Simulation summary

1. monoclinic IrCoGeSi [P2_1], (100) face, 9.4 Å thick film: optB88-vdW workfunction 4.62 eV